Compound; Symmetry; System; Theory; Remark; Result
Co₂NiSi₆; P3̄m1, trigonal; -; RPBE; -; electronic density of states near the Fermi level (within about 0.4 eV) 0.238 states/eV per atom
TiMoS3Se; P3m1; -; GFN1-xTB (tight binding); doubtful: it relaxed to a cell whose proportions differ from the given one's by over 8%; electronic density of states near the Fermi level (within about 0.4 eV) 0.569 states/eV per atom
Fe₂PtNi; Cmmm, orthorhombic; Co substitutional on Ni, 25% Co; LDA; -; "electronic density of states near the Fermi level (within about 0.4 eV) 0.903 states/eV per atom; spin polarization near E_F -44.39 %; net spin magnetic moment per cell 26.41 Bohr magnetons; maximum local spin moment 2.717 Bohr magnetons"
Nb₄C₃N; P6̄m2, hexagonal; W substitutional on Nb (next to 6 C), 25% W; r2SCAN; -; electronic density of states near the Fermi level (within about 0.4 eV) 0.512 states/eV per atom
TaNbC₂; Pmma, orthorhombic; neutral antisite Nb on the Ta sublattice, 32-atom cell; AM05; -; electronic density of states near the Fermi level (within about 0.4 eV) 0.419 states/eV per atom
FeMn; Pm-3m; Ni substituting for Mn, 12.5% Ni; LDA; -; "electronic density of states near the Fermi level (within about 0.4 eV) 1.654 states/eV per atom; spin polarization near E_F 31.39 %; net spin magnetic moment per cell 21.73 Bohr magnetons; maximum local spin moment 1.607 Bohr magnetons"
Ru₃Ga₄; P1̄, triclinic; neutral missing Ga atom (7-fold site), 35-atom cell; PBEsol; -; electronic density of states near the Fermi level (within about 0.4 eV) 0.732 states/eV per atom
GeSi₂C₂Sn; Cm, monoclinic; neutral antisite Sn on the Ge sublattice, 36-atom cell; r2SCAN; -; electronic density of states near the Fermi level (within about 0.4 eV) 0.079 states/eV per atom
TiHfNbC₃; P3m1, trigonal; -; PBE+SOC; -; electronic density of states near the Fermi level (within about 0.4 eV) 0.260 states/eV per atom
GeSi₅C₅Sn; P3m1, trigonal; -; r2SCAN; -; electronic density of states near the Fermi level (within about 0.4 eV) 0.128 states/eV per atom
GeSi4C; P3m1; In substituting for Ge, under -2% of biaxial strain in the (0001) plane (on the ordered crystal's own axes), 1 in 4; PBEsol; -; electronic density of states near the Fermi level (within about 0.4 eV) 0.206 states/eV per atom
GaAl; R3̄m, rhombohedral; Pb substitutional on Ga, 1 in 25; LDA; -; electronic density of states near the Fermi level (within about 0.4 eV) 0.385 states/eV per atom
AlB2-type HfB₂; -; neutral missing B atom, 24-atom cell; PBE; -; electronic density of states near the Fermi level (within about 0.4 eV) 0.242 states/eV per atom
NbWCN; Pmm2; Bi substituting for W, 25% Bi; PBE; -; electronic density of states near the Fermi level (within about 0.4 eV) 0.265 states/eV per atom
IrSe₂; C2/m, monoclinic; -; LDA; -; electronic density of states near the Fermi level (within about 0.4 eV) 0.285 states/eV per atom
TiGeSi; F222, orthorhombic; -; PBEsol; -; electronic density of states near the Fermi level (within about 0.4 eV) 0.353 states/eV per atom
Ti₃W₃Al₂C₄; P3̄m1, trigonal; neutral missing W atom (3-fold site), 48-atom cell; r2SCAN; -; electronic density of states near the Fermi level (within about 0.4 eV) 0.317 states/eV per atom
Ti₂InC; P6₃/mmc, hexagonal; Ag substitutional on In, 25% Ag; PBE; -; electronic density of states near the Fermi level (within about 0.4 eV) 0.504 states/eV per atom
Sn₄As₃P; Pm3̄m, cubic; Sb substitutional on As, 1 in 12; PBEsol; -; electronic density of states near the Fermi level (within about 0.4 eV) 0.357 states/eV per atom
Be₂GaTi₃; P3̄m1, trigonal; -; PBEsol; -; "electronic density of states near the Fermi level (within about 0.4 eV) 0.676 states/eV per atom; formation energy referenced to the Pm3̄m phases of BeTi and GaTi 3.658 meV per atom"
V₂Te₃; R3̄, rhombohedral; -; revPBE; -; "electronic density of states near the Fermi level (within about 0.4 eV) 0.851 states/eV per atom; spin polarization near E_F 81.84 %; maximum local spin moment 1.982 Bohr magnetons"
TiTaCo₆; P4/mmm, tetragonal; neutral missing Co atom (next to 8 Co and 4 Ti), 32-atom cell; MS2; -; electronic density of states near the Fermi level (within about 0.4 eV) 0.713 states/eV per atom
TaMoS₂Se₂; P3m1, trigonal; neutral missing Ta atom, 24-atom cell; PBE+D3(BJ); -; electronic density of states near the Fermi level (within about 0.4 eV) 0.254 states/eV per atom
LiInW₂O₆; Fm3̄m, cubic; -; r2SCAN; -; "electronic density of states near the Fermi level (within about 0.4 eV) 0.236 states/eV per atom; max. Γ phonon freq. (computed cell) 819.4 cm^-1"
Ag2F; P-3m1; O substituting for F, 1 in 9; WC; -; electronic density of states near the Fermi level (within about 0.4 eV) 0.117 states/eV per atom
BaCaTiNbO₆; P4mm, tetragonal; -; PBE; -; electronic density of states near the Fermi level (within about 0.4 eV) 0.214 states/eV per atom
Ti₅Ga₄; P6₃/mcm, hexagonal; neutral missing Ti atom (14-fold site), 36-atom cell; r2SCAN; -; electronic density of states near the Fermi level (within about 0.4 eV) 0.947 states/eV per atom
W₃Mo₅N₈; P6̄m2, hexagonal; P substitutional on N (site 4 of 4), 4.17% P; r2SCAN; -; electronic density of states near the Fermi level (within about 0.4 eV) 0.388 states/eV per atom
Ti2SiGe; Cmmm; Nb substituting for Ti, 25% Nb; TPSS; -; electronic density of states near the Fermi level (within about 0.4 eV) 0.578 states/eV per atom
B2 CoAl; Pm-3m; Ru substituting for Co, 25% Ru; rev-vdW-DF2; doubtful: the average over energy may be far from the value at the Fermi level itself, and can even change the other way; electronic density of states near the Fermi level (within about 0.4 eV) 0.361 states/eV per atom
WMoGeSi₃; Cm, monoclinic; Ga substitutional on Ge, 16.7% Ga; PBEsol; -; electronic density of states near the Fermi level (within about 0.4 eV) 0.195 states/eV per atom
CaScPt₄; F4̄3m, cubic; neutral antisite Sc on the Pt sublattice, 24-atom cell; SCAN; -; electronic density of states near the Fermi level (within about 0.4 eV) 0.581 states/eV per atom